GaAs (gallium arsenide) (F$\bar{4}$3m, cubic), O_As at the ISF on the (111) plane, charge state +1, relative to its bulk site on the lower-energy side of the polar fault by r²SCAN (VASP) (remark: not checked against measurements; uncertain by about 0.005 eV from the potential step across the fault) -> relative energy of the site in a hexagonally stacked layer 0.4 Å from the fault centre towards the anion-terminated face -0.031 eV, site energy ΔE in a hexagonal (h) stacking environment, 2.9 Å from the centre of the planar defect towards the cation-terminated face -0.032 eV, relative energy of the site in a cubic-stacked layer 3.7 Å from the fault centre towards the anion-terminated face 0.012 eV, relative energy of the site in a cubic-stacked layer 10.2 Å from the fault centre towards the anion-terminated face 0.003 eV
Si (P63/mmc), interstitial Na at the I3 (T2) stacking fault on (0001), charge +1, relative to its lowest site in the bulk by HSE06 on r²SCAN geometries (VASP) (remark: not checked against measurements) -> E$_{seg}$ (0.0 Å from the fault midplane, coordinated by 6 Si) 0.008 eV
Au (Fm-3m), interstitial C at the intrinsic stacking fault on (111), relative to its lowest site in the bulk by RPBE on rescaled r²SCAN geometries (VASP) (remark: not checked against measurements) -> E$_{seg}$ (0.0 Å from the fault midplane, coordinated by 6 Au) -0.161 eV
SiC (P63mc), Bi on Si's site at the stacking fault (4,1) on (0001), 4H polytype, Zhdanov numbers counted towards the Si face, charge +1, relative to its hexagonal site in the bulk on the polar fault's lower-energy side by PBEsol on rescaled r²SCAN geometries (VASP) (remark: not checked against measurements; uncertain by about 0.005 eV from the potential step across the fault) -> E$_{seg}$ (cubic stacking, 0.3 Å from the fault midplane toward the cation face) 0.134 eV, relative energy of the site in a cubic-stacked layer 2.2 Å from the fault centre towards the anion-terminated face 0.063 eV
Al (aluminum) (Fm$\bar{3}$m, cubic), La_Al at the ISF on the (111) plane, vs. its position in the bulk host by r²SCAN (VASP) (remark: not checked against measurements) -> site energy at 1.2 Å from the fault center (hexagonal stacking) -0.482 eV, E$_{seg}$ (cubic stacking, 3.5 Å from the fault midplane) -0.259 eV, E$_{seg}$ (cubic stacking, 5.8 Å from the fault midplane) 0.019 eV, E$_{seg}$ (cubic stacking, 10.4 Å from the fault midplane) -0.005 eV
Al$_3$Sc (scandium trialuminide) (Pm$\bar{3}$m, cubic), Ge_Sc at the (111) CTB, twinned by reflection, its bulk site taken as zero by RPBE on rescaled r²SCAN geometries (VASP) (remark: not checked against measurements; the reference site may not be converged) -> E$_{seg}$ (0.0 Å from the fault midplane, coordinated by 12 Al) -0.126 eV, E$_{seg}$ (2.3 Å from the fault midplane, coordinated by 12 Al) -0.139 eV
GaSb (gallium antimonide) (F$\bar{4}$3m, cubic), substitutional Si on the Ga sublattice at an anti-phase boundary on (110), +1 charge state, referenced to the corresponding site in the bulk by r²SCAN (VASP) (remark: not checked against measurements) -> segregation energy at a site with 1 gallium and 3 antimony neighbours, 1.0 Å from the fault centre -0.205 eV, E$_{seg}$ (3.3 Å from the fault midplane, coordinated by 4 Sb) 0.017 eV, E$_{seg}$ (5.4 Å from the fault midplane, coordinated by 4 Sb) -0.011 eV
GaP (F-43m), Se on P's site at the antiphase boundary on (110), after sliding sideways from the ideal structure, charge +1, relative to its site in the bulk by r²SCAN (VASP) (remark: not checked against measurements) -> segregation energy at a site with 1 phosphorus and 3 gallium neighbours, 1.0 Å from the fault centre 0.528 eV, E$_{seg}$ (2.9 Å from the fault midplane, coordinated by 4 Ga) -0.008 eV, E$_{seg}$ (4.8 Å from the fault midplane, coordinated by 4 Ga) 0.002 eV, E$_{seg}$ (6.8 Å from the fault midplane, coordinated by 4 Ga) 0.008 eV
Ge (germanium) (Fd$\bar{3}$m, cubic), substitutional S on the Ge site at the (111) extrinsic stacking fault, 0 charge state, referenced to the corresponding site in the bulk by HSE06 on r²SCAN geometries (VASP) (remark: not checked against measurements; the reference site may not be converged; a lower structure may be missing) -> E$_{seg}$ (cubic stacking, 1.2 Å from the fault midplane) -0.174 eV, site energy at 2.0 Å from the fault center (hexagonal stacking) -0.363 eV
Cu (copper) (Fm$\bar{3}$m, cubic), solute element Si at the (100)-oriented free surface, one Si solute per 7.6 Å of ledge, unreconstructed vicinal (9 $\bar{1}$ 1) face with ledges along [011] and terraces 11.4 Å across, energy zero taken as Si embedded mid-terrace in the top layer, replacing one Cu by RPBE on rescaled PBEsol geometries (remark: not checked against measurements) -> substitutional site energy at a step-edge Cu position -0.11 eV, substitutional site energy at a surface-layer Cu position at the step bottom 0.00 eV, site energy as a step-attached adatom (extra Cu atom referenced to the bulk) 0.19 eV, site energy as a terrace adatom (extra Cu atom referenced to the bulk) 0.48 eV
Mo (Im-3m), solute Sn on the (110) surface, unreconstructed, with the step along [1-11], on the vicinal (5 4 -1) surface with terraces 11.5 Å wide, one Sn per 8.1 Å of step, relative to Sn in place of a top-layer Mo atom in the terrace's middle by GGA-PBEsol (remark: not checked against measurements) -> substitutional site energy at a step-edge Mo position -0.22 eV, substitutional site energy at a surface-layer Mo position at the step bottom 1.30 eV, site energy as a step-attached adatom (extra Mo atom referenced to the bulk) -0.03 eV, site energy as a terrace adatom (extra Mo atom referenced to the bulk) 0.80 eV
Ag (silver) (Fm$\bar{3}$m, cubic), Pd_Ag at the ISF on the (111) plane, vs. its position in the bulk host by RPBE on rescaled r²SCAN geometries (VASP) (remark: not checked against measurements) -> site energy at 1.2 Å from the fault center (hexagonal stacking) 0.016 eV, E$_{seg}$ (cubic stacking, 3.6 Å from the fault midplane) 0.006 eV, E$_{seg}$ (cubic stacking, 5.9 Å from the fault midplane) 0.000 eV
InSb (F-43m), Zr on In's site at the intrinsic stacking fault on (111), charge +1, relative to its site in the bulk on the polar fault's lower-energy side by PBEsol on rescaled r²SCAN geometries (VASP) (remark: not checked against measurements; uncertain by about 0.005 eV from the potential step across the fault) -> site energy ΔE in a hexagonal (h) stacking environment, 0.5 Å from the centre of the planar defect towards the cation-terminated face -0.131 eV, relative energy of the site in a hexagonally stacked layer 3.3 Å from the fault centre towards the anion-terminated face -0.086 eV
AlP (aluminum phosphide) (F$\bar{4}$3m, cubic), B_Al at the ISF on the (111) plane, 0 charge state, referenced to the corresponding site in the bulk by HSE06 on r²SCAN geometries (VASP) (remark: not checked against measurements) -> site energy ΔE in a hexagonal (h) stacking environment, 0.4 Å from the centre of the planar defect towards the cation-terminated face 0.026 eV, relative energy of the site in a hexagonally stacked layer 2.8 Å from the fault centre towards the anion-terminated face 0.048 eV, E$_{seg}$ (cubic stacking, 3.6 Å from the fault midplane toward the cation face) -0.014 eV
InAs (F-43m), C on As's site at the intrinsic stacking fault on (111), charge -1, relative to its site in the bulk on the polar fault's lower-energy side by r²SCAN (VASP) (remark: not checked against measurements; uncertain by about 0.005 eV from the potential step across the fault) -> relative energy of the site in a hexagonally stacked layer 0.4 Å from the fault centre towards the anion-terminated face 0.042 eV, site energy ΔE in a hexagonal (h) stacking environment, 3.1 Å from the centre of the planar defect towards the cation-terminated face 0.044 eV, relative energy of the site in a cubic-stacked layer 4.0 Å from the fault centre towards the anion-terminated face 0.011 eV, relative energy of the site in a cubic-stacked layer 11.1 Å from the fault centre towards the anion-terminated face 0.001 eV
InP (indium phosphide) (F$\bar{4}$3m, cubic), O_P at the ISF on the (111) plane, charge state +1, relative to its bulk site on the lower-energy side of the polar fault by r²SCAN (VASP) (remark: not checked against measurements; uncertain by about 0.005 eV from the potential step across the fault) -> relative energy of the site in a hexagonally stacked layer 0.4 Å from the fault centre towards the anion-terminated face 0.006 eV, site energy ΔE in a hexagonal (h) stacking environment, 3.0 Å from the centre of the planar defect towards the cation-terminated face -0.014 eV, relative energy of the site in a cubic-stacked layer 3.9 Å from the fault centre towards the anion-terminated face 0.040 eV, relative energy of the site in a cubic-stacked layer 10.7 Å from the fault centre towards the anion-terminated face 0.034 eV